Simulation summary

According to GGA-PBE, TiAg in Pm-3m (lattice parameters set to LuAg values) has a c12 of 20.12 GPa, a c44 of 26.03 GPa, a largest single-site spin moment (m_max) of 0.936 μ_B and a polycrystalline Poisson's ratio ν (Hill average) of 0.299. According to LDA, B1 cerium monoantimonide (remark: doubtful) has an electronic density of states near the Fermi level (within about 0.2 eV) of 4.341 states/eV per atom and a spin polarization P close to the Fermi level of 96.37 %. According to LDA, HfSi5N8 in I-4 has an effective mass of electrons of 0.87 m_0. According to SevenNet-l3i5 (machine-learned potential), Ru3Ni in Immm (at 1.5 GPa) (remark: doubtful: it relaxed to a cell whose proportions differ from the given one's by over 8%) has a volume per atom of 13 Å³ per atom.